Compound & Space group & Case & Method & Remark & Result \\
\hline
ferroelectric o-phase (Pca21) Hf$_{0.5}$Zr$_{0.5}$O$_{2}$ (111) layer between two grounded Ru (0001) contacts & - & 10 cation planes thick, ordered alloy, hcp Ru strained to fit the film, abrupt single-domain model, polarization counted from cubic fluorite & TASK on r2SCAN+rVV10 geometries & the same calculation in HSE06 missed its lab check & electron barrier height for polarization directed away from the interface 2.19 eV; n-type SBH (polarization into the interface) 2.44 eV; Φ$_{p}$ (P pointing away from the interface) 3.13 eV; p-type SBH (polarization into the interface) 2.88 eV \\
otherwise H-saturated Si(110) surface & - & band of the rock of PH2 bonded to Si (one mode per cell) at the reacting site after the step PH3(g) → PH2* + H* (at two bonded surface atoms (bare Si and bare Si)), 1.3 nm² cell & rev-vdW-DF2 & not checked against measurements; the product may have lower forms & infrared band strength per cell for out-of-plane polarisation 0.0 km/mol \\
hydrogenated amorphous silicon nitride (SiN:H) with 20% H (modelled as Si44N62H26) & - & reaction Si-H + HF → Si-F + H2 of one molecule with one Si-H bond, at one 1.49 Å bond picked as typical, with the attacked Si bonded to 1 H and 3 N, and the leaving H to 1 Si & PBE0-D3(BJ) on r2SCAN+rVV10 geometries & the same calculation in r2SCAN+rVV10 missed its lab check on reaction energies; the glass is a bond-switching model & overall reaction energy from the separated molecule and glass to the reacted glass and gaseous by-product (negative if exothermic) -1.35 eV \\
wurtzite-phase Al$_{0.67}$Sc$_{0.33}$N (0001) layer between two grounded B-terminated TiB$_{2}$ (0001) contacts & - & 8 cation planes thick, ordered alloy with zigzag chains of the rarer cation, AlB2-type TiB2 strained to fit the film, abrupt single-domain model & r2SCAN+rVV10 & not checked against measurements; the electrode is strained by up to 6.8%; an electrode reconstructed & out-of-plane electric field E$_{film}$ (negative if opposed to the polarization P) 8.2 MV/cm \\
gaseous SiH3F & - & name: fluorosilane & r2SCAN-D4//ωB97X-D3(BJ) & this method's mean absolute error is over its lab check's limit & vertical ionisation energy (VIE) 12.28 eV \\
β-Si3N4 & P63/m & Bi on Si's site, charge -1, atom: Si with 4 N at 1.62 to 1.78 Å, 2.9 Å from the defect & DFT-r2SCAN & - & ground-state Bader charge of Si 3.07 e; shift in the QTAIM atomic charge of Si from its value in the defect-free crystal -0.01 e \\
amorphous SiO2 with 4.1 Si-CH3 per nm² & - & reaction RuO4 → RuO4* (with its Ru=O added across a bond of the surface's Si, which opens), 1.45 nm² cell & r2SCAN+rVV10 & may include the release of crowding strain; one patch of a glass that a learned potential made; the slab may have a lower form & length of the new Ru-O bond in the product 1.94 Å; length of the new O-Si bond in the product 1.63 Å \\
Si–C bond oxidation by H$_{2}$O$_{2}$ in aqueous solution for the SiF$_{3}$-CH$_{3}$ cluster model of low-k organosilicate glass & - & 3 further explicit waters, etchant at 1 mol/L, multistep oxidation & DLPNO-CCSD(T)/CBS//B3LYP-D4 plus ωB97M-V/SMD solvation & this method missed its lab check; the change with temperature is unreliable & log₁₀(k$_{TST}$/s⁻¹) per bond (80 °C, [etchant] = 1 M) -8.6 \\